monoclinic SbGaAs2 [Pm, #6] | DFT-PBEsol | density 5.291 g/cm³ | mean distance to the nearest neighbour 2.520 Å | lattice constant a 9.481 Å | lattice constant b 3.946 Å | lattice constant c 11.68 Å | β of the conventional cell 101.3 °